DFT results

1. CuGa$_3$O$_5$ [P6$_3$mc, #186]: DFT-r2SCAN density ρ 6.03 g/cm3, decomposition energy (negative if stable) 211 meV/atom, atomisation energy per atom 4.58 eV atom⁻¹, electronic density of states at the Fermi level N(E$_F$) 0.05 per eV per atom